| formula | symmetry | system | functional | remark | result |
|---|---|---|---|---|---|
| zinc blende AlAs | - | vacancy-tellurium pair (V_As–Te_As), defect charge of 0 | r2SCAN | such values missed their lab check; one k-point can split like atoms by about 0.3 eV | initial-state As 3d binding-energy shift from the perfect crystal (one atom 6.1 Å from the defect's centre) 0.14 eV |
| (01-12) InF3 | - | ligand transfer F* + SiCl4 → Cl* + SiFCl3, which hands Cl to a top In atom (originally bonded to 6 F; already with 2 Cl in place of as many F), 1.17 nm² slab cell | rev-vdW-DF2//r2SCAN+rVV10 | r2SCAN+rVV10 missed its lab check on barriers; a higher saddle may lie on the way; the saddle covers only a later part of the step | activation barrier (from the adsorbed state) 1.31 eV; transition-state energy (relative to the separated reactants) 0.99 eV; overall barrier (largest rise from any state to a later one, desorption included) 1.31 eV |
| wurtzite GaN | - | gallium-phosphorus pair (Ga_i–P_N), total magnetic moment 1 μB for q = +2 and 0 μB for q = +1 | HSE06 | one charge is never the lowest (negative U); such barriers missed their lab check, and real ones can be far lower | classical capture barrier from the configuration-coordinate curves (electron capture at charge +2) 0.12 eV; Marcus capture barrier (electron capture at charge +2) 0.07 eV; classical capture barrier from the configuration-coordinate curves (hole capture at charge +1) 0.37 eV; Marcus capture barrier (hole capture at charge +1) 0.29 eV |
| AlSb (F-43m) at 6.25% Cd occupancy of the Al site (1.1×10²¹ Cd atoms per cm³) | - | ordered doping with neutral centers, lattice parameters constrained to undoped r2SCAN+rVV10 values, excluding spin-orbit coupling | HSE06 on r2SCAN geometries | not checked against measurements | Fermi level below the valence band edge (undoped host with as many holes in jellium) 0.280 eV |
| aqueous-phase hydrolysis of the Mo-O linkage by H3O⁺ in the MoO2(OH)-OMoO2OH cluster representing MoO3 | - | 6 additional explicit water molecules, 1 M etchant, hydrolysis | ωB97M-V/C-PCM//B3LYP-D4 | this method missed its lab check; the metal has fewer neighbors than in many solids, so may react far more easily than its film; the metal may hold too few waters; ωB97M-V's barriers on metals are below measured ones; forms with a further bridge, which can be much lower, were left out | Gibbs energy barrier at 25 °C (largest rise from the reactants or any minimum reached first) 47.1 kJ/mol; log10 of the Eyring rate per bond in s⁻¹ (25 °C, 1 mol/L of etchant) 4.5 |
| gaseous IrH(CH3)Cl(CO)3 | - | - | ωB97X-D3(BJ) | - | dipole moment 4.06 D |
| α-cristobalite SiO2(101) with 4.9 single silanols per nm² | - | band of the O-H stretch of weakly hydrogen-bonded OH bonded to Si (the lower in wavenumber of 2 such; 2 modes per cell) at the reacting site before the step O-H* + HfCp(NMe2)3 → O-Hf(C5H5)(NMe2)2* + HNMe2, 1.6 nm² cell | PBEsol | such values missed their lab check in r2SCAN+rVV10 | harmonic wavenumber (intensity-weighted mean) 3492 cm-1 |
| InGaZnO4 (amorphous) | - | reaction Ga-O + NH3 → Ga-NH2 + H-O of one molecule with one Ga-O bond, at one typical 1.84 Å bond of the attacked GaO4 unit, leaving O shared by 2 Ga and 1 Zn, its other bonds at 115° and 122° to this one | transition-state theory on r2SCAN+rVV10 | not checked against measurements; a learned potential made the glass; other bonds change too; may be several orders of magnitude too high; the search is unsure in glasses with a metal; includes the molecule's move from another atom, where it may react more easily; the attacked bond doesn't fully break; no tunnelling or back reaction | log10 of the rate constant in s⁻¹ (once the molecule is beside the bond, 25 °C) -1.1 |
| amorphous In-Ga oxide (In:Ga = 2:1) | - | O atom (bonded to 4 In at 2.16 to 2.21 Å), defect-free, quenched sample 8 | r2SCAN with semicore states | such values missed their lab check; a learned potential made the glass | quadrupole coupling C_Q of ¹⁷O -1.98 MHz |
| host O atom near the interface of HfO2 on Si(001) | - | 0.3 Å into the amorphous HfO2 from interface 1, the upper (001) face of Si against HfO2, total charge +1, reaction: H in a bond of the channel → H on the interface's O | r2SCAN | one path at one site in one model; more than one step, with one saddle converged; not checked against measurements | forward barrier 1.85 eV; reverse barrier 1.14 eV |
| interfacial Ag in the Ir(111)/Ti-TiN(111) coincidence interface (Ti-terminated TiN) | - | 1 solute per 1.02 nm², 16:13 surface unit cell match, twist angle 13.9°, TiN strain 0.8% and 0.8% | RPBE | the same calculation in r2SCAN missed its lab check; an idealized interface, with no sites tried inside the TiN; the conductor would break within itself first | Rice-Wang change in the work of separation per solute atom (negative if embrittling) (solute on the Ir fracture surface) -1.06 eV |
| HfZrO4 | Pc | nitrogen-gallium pair (N_O–Ga_Hf), polar orthorhombic phase, Hf and Zr in alternate (001) planes, charge +3, spin 1/2, on the O site with 1 Hf and 2 Zr at a mean 2.11 Å, about C1 symmetry, nucleus: Hf with 7 O at 2.09 to 2.27 Å, 2.98 Å from the atom with the most spin | DD-PBE0 on HSE06 geometries | - | net spin on the atom (in its Voronoi cell) 0.006 electrons |
| bare Pnma-NiSi(010) (shortest cell edge along b) | - | Cr atom (bonded to 6 C) of intact adsorbed Cr(CO)6, surface coverage 0.89 nm⁻² | r2SCAN ΔSCF on r2SCAN+rVV10 geometries | its lab check passed, but had no case like this; the thin slab distorts; the surface is metastable, as it has a lower form; its calibration, in a metal, may not carry over; at best metastable, as a reacted form is lower; less sure for a transition metal in a compound | core-level Cr 2p3/2 binding energy (from the Fermi level, calibrated to one measured line) 574.43 eV |
| Zn0.67Mg0.33O in the NaCl (B1) structure with 4.17% aluminum on the metal sites and compensating metal vacancies on 2.08% of them | - | σ = 0, single SQS configuration, Zn29Mg16Al2O48 | r2SCAN+rVV10 | - | effective coordination number of Zn 5.9; mean bond length of Zn 2.118 Å; effective coordination number of Mg 5.9; mean bond length of Mg 2.099 Å; effective coordination number of Al 5.8; mean bond length of Al 1.946 Å |
| NiSi2 | Fm-3m | added Ru atom, on a Ni site, having kicked out the Ni atom | r2SCAN | - | Bader charge of Ru -1.36 e; magnetic moment of Ru 0 μB; relaxation volume 9.8 Å³; shortest Ru-Si distance 2.41 Å; shortest Ru-Ni distance 2.76 Å |
| freestanding (101)-oriented tetragonal ZrO2 (P42/nmc) thin film with a thickness of 6 cation layers | - | 3.6 × 3.6 × 5.2 Å indexing cell, p(1×2), bare, 2 Al_Zr with 1 V_O per 91 Å² cell, surface-cation-layer dopants | one-shot HSE06 on r2SCAN+rVV10 orbitals and geometries | not checked against measurements; the k-mesh can miss a band edge | ionisation energy (face near the dopants) 8.03 eV; ionisation energy (far face) 7.96 eV; electron affinity (face near the dopants) 2.43 eV; electron affinity (far face) 2.36 eV; calculated band gap (counting any surface states) 5.60 eV |
| rhombohedral BaTiO3 | R3m | substitutional nickel impurity at the barium site (Ni_Ba) | DD-RSH-CAM | this method missed its lab check on levels | zero phonon line (electron capture at charge +1) 4.13 eV; relaxation energy (electron capture at charge +1) 1.37 eV; mean phonon energy (electron capture at charge +1) 69 meV; lower bound on the Huang Rhys factor (electron capture at charge +1) 19.8; classical barrier to nonradiative capture (electron capture at charge +1) 1.40 eV; emission peak if radiative (electron capture at charge +1) 2.77 eV |
| H_i close to the Ge(001)–SiO2 boundary | - | 1.0 Å from interface 2 in a-SiO2, bonded to 1 O for q = +1 and to 1 O for q = -1 | HISS | one site in one model; shallow levels aren't counted; includes a wider rearrangement of the stack; the H stays a proton, with its electrons on the stack's own atoms | stable charge with the Fermi level at the VBM of Ge 1 e; stable charge with the Fermi level at the CBM of Ge -1 e |
| amorphous indium zinc oxide with an atomic In:Zn ratio of 1:3 | - | In atom (bonded to 5 O; to 6 O without the defect; 2.12 Å from the defect) at an O vacancy with one H 2.5 Å away (charge -1; as H on metal; the missing O was bonded to 1 In and 3 Zn; the metals nearest to the vacant site are Zn at 1.5 Å, Zn at 1.7 Å, In at 2.1 Å, Zn at 2.1 Å and Zn at 3.1 Å) | r2SCAN | such values missed their lab check, which had only other elements; a learned potential made the glass; it may ionize in a larger cell; metals trap two of the electrons, and in HSE06 such forms are almost never as stable as charge +1 | quadrupole coupling C_Q of ¹¹⁵In -109 MHz; field-gradient asymmetry η 0.72 |
| amorphous Ga-Zn oxide (Ga:Zn = 1:5) | - | Ga atom (with a share of the trapped electrons; neighbours O at 1.91, 1.94 and 1.95 Å; nearest metal Zn at 2.42 Å; 1.6 Å from the defect) at an O vacancy with one H 2.8 Å away (charge -1; as H on metal; the missing O was bonded to 1 Ga and 2 Zn; the metals nearest to the vacant site are Zn at 1.5 Å, Ga at 1.6 Å, Zn at 1.9 Å, Zn at 3.2 Å and Zn at 3.5 Å) | HSE06 ΔSCF on r2SCAN geometries | not checked against measurements; a learned potential made the glass; metals trap two of the electrons, and in HSE06 such forms are almost never as stable as charge +1; without the cell's charged background, about 0.2 eV higher per unit of positive charge | core-level Ga 2p binding-energy shift (relative to its element's mean in the defect-free film) -0.35 eV |
| zinc blende GaP | - | zinc-sulfur pair (Zn_Ga–S_P), charge 0, atom: Zn with 3 P at 2.33 Å and 1 S at 2.49 Å, part of the defect | r2SCAN ΔSCF | such values missed their lab check, which had only other elements; one k-point can split like atoms by about 0.3 eV | core-level Zn 2p binding-energy shift (relative to Zn on Ga's site at charge -1) 0.60 eV; initial-state part of the Zn 2p shift (relative to Zn on Ga's site at charge -1) 0.43 eV; final-state (screening) part of the Zn 2p shift (relative to Zn on Ga's site at charge -1) 0.17 eV |
| MoP | P-6m2 | gallium in an interstitial position (Ga_i) | RPBE on r2SCAN geometries | not checked against measurements | solution energy (against bulk Ga) 5.50 eV |
| rock salt MgO | - | vacancy-lithium pair (V_O–Li_Mg), charge 0, spin 1/2, about C4v symmetry, nucleus: O with 6 Mg at 2.09 to 2.11 Å, 4.66 Å from the atom with the most spin, mean of 4 alike | HSE06 | - | principal ¹⁷O hyperfine value (smallest in size) -1.14 MHz; principal ¹⁷O hyperfine value (middle in size) -1.16 MHz; principal ¹⁷O hyperfine value (largest in size) -1.58 MHz; core-polarization part of the isotropic ¹⁷O hyperfine coupling 0.05 MHz |
| carbon on the oxygen site with added hydrogen near the interface of a-SiO2 on a-InGaZnO4 | - | 4.0 Å from interface 1 on the amorphous InGaZnO4 side | HSE06 | one site in one model; includes a wider rearrangement of the stack; an unsure charge correction; the passivant doesn't stay bonded at the defect; not checked against measurements | binding energy (positive if bound) relative to interstitial H 6.0 Å into the amorphous InGaZnO4 (Fermi level at the VBM of amorphous InGaZnO4) 0.00 eV; binding energy (positive if bound) relative to interstitial H 6.0 Å into the amorphous InGaZnO4 (Fermi level at mid-gap of amorphous InGaZnO4) 0.00 eV |